Calculated properties

| formula | space group | method | remark | SrNiSn3–SrNiIn3 mixing energy (I4mm endmembers as reference) [meV/atom] |
|---|---|---|---|---|
| Sr2Ni2In5Sn | C2 | r2SCAN | doubtful | -12.12 |